According to r2SCAN+D3(BJ), AsSb5 (Cm) has a minimum first-shell coordination distance d_min of As of 2.668 angstrom and a longest As bond length in the first coordination shell of 2.712 angstrom.
According to r²SCAN, BaGeAs2O8 (C2/m) has a minimum first-shell coordination distance d_min of As of 1.670 angstrom and a longest As bond length in the first coordination shell of 1.718 angstrom.